With r2SCAN+SOC, we obtain for monoclinic Tl$_2$Ag$_2$PtO$_6$ (thallium silver platinum oxide) [C2/m] a r2SCAN gap with the coupling of 0.58 eV.
Calculations on orthorhombic YAuTe$_2$ (yttrium gold telluride) [Ima2] with r2SCAN+SOC yield a r2SCAN gap with the coupling of 0.09 eV.
Calculations on tetragonal ZrGeO$_4$ [I4$_1$/a] with r2SCAN+SOC yield a r2SCAN gap with the coupling of 4.59 eV.
Calculations on monoclinic C$_8$H$_7$BrO$_2$ [P2$_1$] with r2SCAN+SOC yield a r2SCAN gap with the coupling of 3.02 eV.
With r2SCAN+SOC, we obtain for monoclinic NaInF$_3$ (sodium indium fluoride) [C2/m] a r2SCAN gap with the coupling of 2.78 eV.
Calculations on monoclinic VOF$_3$ [Pm] with r2SCAN+SOC yield a r2SCAN gap with the coupling of 3.24 eV.
With r2SCAN+SOC, we obtain for rhombohedral La$_3$ScS$_6$ (lanthanum scandium sulfide) [R$\bar{3}$] a r2SCAN gap with the coupling of 2.82 eV.
Calculations on tetragonal Ba$_2$CaIn$_2$O$_6$ (barium calcium indium oxide) [I4/mmm] with r2SCAN+SOC yield a r2SCAN gap with the coupling of 1.52 eV.